Computed values

1. Sr2PdAg (P4/mmm, tetragonal): GGA-PBEsol (remark: without LO-TO splitting) top optical phonon 145 cm⁻¹
2. Ba2AgSi (R3m, rhombohedral): r²SCAN (remark: doubtful) resistivity at 300 K 42.6 μΩ cm